Calculated properties

MACE-MPA-0 (machine-learned potential) predicts that BaMgCu$_{2}$Si$_{2}$ (space group P$\bar{3}$m1, no. 164) has an E$_{f}$ of -0.29 eV atom⁻¹.
HSE06 gives Sr3Ca5N4F4 (space group Cm) an E$_{f}$ of -1.98 eV atom⁻¹.
SCAN+rVV10 gives Sc$_{3}$S$_{2}$ (space group R$\bar{3}$m, no. 166) (remark: doubtful: it includes the strain energy of another functional's geometry) an E$_{f}$ of -1.75 eV atom⁻¹.
LAK gives NaLaRuH$_{6}$ (space group F$\bar{4}$3m, no. 216) an E$_{f}$ of -0.64 eV atom⁻¹.
PBEsol gives MnMo2Al3 (space group Cmmm) (remark: not the ground state) an E$_{f}$ of -0.09 eV atom⁻¹.
rVV10 gives SnGe$_{2}$SeTe$_{2}$ (space group P3m1, no. 156) an E$_{f}$ of -0.23 eV atom⁻¹.
LDA predicts that KLu$_{2}$NbO$_{6}$ (space group C2/m, no. 12) (remark: doubtful: it includes the strain energy of another functional's geometry) has an E$_{f}$ of -3.32 eV atom⁻¹.
LDA gives RbGe$_{2}$N$_{2}$I$_{3}$ (space group Pmmn, no. 59) (remark: doubtful: it includes the strain energy of another functional's geometry) an E$_{f}$ of -0.23 eV atom⁻¹.